Computed values

HISS gives the (100) surface of K2MnI5 (I4mm) (4.2 Å film) a magnetic moment per atom of 0.50 μB/atom.

LDA predicts that Al₂FeSc (P4/mmm) has a magnetic moment per atom of 0.01 μB/atom.

HSE06 gives the (001) surface of cotunnite-type MnF2 (Pnma) (6.9 Å film) (remark: not the ground state) a magnetic moment per atom of 1.67 μB/atom.

BEEF-vdW predicts that Ni₆Pd₂CoMn (C2) has a magnetic moment per atom of 0.95 μB/atom.

LDA predicts that RuPu (110) (Pm-3m) (11.7 Å slab) (remark: doubtful) has a magnetic moment per atom of 2.14 μB/atom.

TASK predicts that a freestanding sheet of TlMoOI₄ (C2) (2L) (remark: not the ground state) has a magnetic moment per atom of 0.14 μB/atom.

r²SCAN predicts that Mn3Fe3Co5Si5 (R3m) has a magnetic moment per atom of 0.88 μB/atom.

PBEsol gives Pt₄CoFe₃ (110) (P4/mmm) (7.6 Å slab) a magnetic moment per atom of 1.55 μB/atom.

PBEsol+SOC predicts that the (001) surface of Mn5Fe2 (C2/c) (6.2 Å film) (remark: doubtful) has a magnetic moment per atom of 0.32 μB/atom.

v2-sregTM gives MnPrSi (100) (P4/nmm) (3.9 Å slab) a magnetic moment per atom of 1.82 μB/atom.

rev-vdW-DF2 predicts that MnTiSe₄ (C2/m) has a magnetic moment per atom of 0.44 μB/atom.

PBEsol+SOC predicts that CoNiIr2 (P4/mmm) has a magnetic moment per atom of 0.43 μB/atom.

MS0 gives plutonium trichloride (P6₃/m) a magnetic moment per atom of 1.25 μB/atom.

Experimentally, PtNi (disordered, Fm-3m) has a saturation moment per atom of 0.25 μB (disordered, vibrating sample magnetometer). r²SCAN predicts that CuAu-type PtNi has a magnetic moment per atom of 0.61 μB/atom.

PBEsol predicts that Cu₄Pt₅Co (110) (P4/mmm) (7.7 Å slab) has a magnetic moment per atom of 0.28 μB/atom.

HLE16 gives the (110) surface of β-Co2As2O7 (C2/m) (5.0 Å film) a magnetic moment per atom of 0.55 μB/atom.

r²SCAN predicts that Bi₂RuNaO₆ (001) (P2₁/c) (12.0 Å slab) (remark: not the ground state) has a magnetic moment per atom of 0.30 μB/atom.

HSE06 gives the (001) surface of NiAu2 (C2/m) (13.4 Å film) a magnetic moment per atom of 0.33 μB/atom.

vdW-DF2 gives Ni₄Co (C2/m) a magnetic moment per atom of 0.82 μB/atom.

HSE06 gives Co₃Ta (0001) (P6₃/mmc) (8.2 Å slab) a magnetic moment per atom of 0.59 μB/atom.

PBEsol predicts that InAgAu₂Co (P3m1) has a magnetic moment per atom of 0.25 μB/atom.

PBEsol gives the (010) surface of MnVSb2O8 (Cmmm) (9.8 Å film) a magnetic moment per atom of 0.48 μB/atom.

TM predicts that MnAgO₂ (C2/m) (remark: not the ground state) has a magnetic moment per atom of 1.00 μB/atom.

r²SCAN predicts that FeVTa₂ (110) (P4/mmm) (4.3 Å slab) has a magnetic moment per atom of 0.71 μB/atom.